Computed values

## gas-phase dissociation Zn(OH)(hfac) → Zn(OH) + hfac, hfac: hexafluoroacetylacetonato
PBE0-D3(BJ)//ωB97X-D3(BJ) results
remark: not checked against measurements
bond dissociation energy at 0 K: 4.18 eV